compound; symmetry; method; mean atomic volume of the structure optimised with a machine-learned potential and not with DFT [Å³ per atom]; MLIP formation energy (MLIP-relaxed structure, no DFT relaxation) [eV per atom]; MLIP energy above competing phases (MLIP-relaxed structure, no DFT relaxation) [meV per atom]
Pd2Sb; I4/mmm, tetragonal; a learned potential, on a structure that the potential relaxed and DFT didn't; 16.68; -0.483; 64
PtCr2O6; P42/mnm, tetragonal; a learned potential, on a structure that the potential relaxed and DFT didn't; 9.80; -1.542; -7
Bi2Ni6O11; P-1, triclinic; a learned potential, on a structure that the potential relaxed and DFT didn't; 11.34; -1.033; 77
SrFeAsO; P63mc; a learned potential, on a structure that the potential relaxed and DFT didn't; 20.13; -1.483; 164